Computed values

rev-vdW-DF2 predicts that AlH(CH3)2* on Al3Ti(110) (Al-terminated) with 6.4 I per nm² pre-adsorbed (cell cross-section 1.4 nm^2) (remark: the surface itself rearranges; the layer rearranges into a lower form than its reference; an adsorbed state may be short-lived; the layer has a lower arrangement that the search missed) has a shortest bond from adsorbate H to surface Al of 1.76 Å, a Al-C bond length within the adsorbate of 1.96 Å and a Al-H bond length within the adsorbate of 1.74 Å.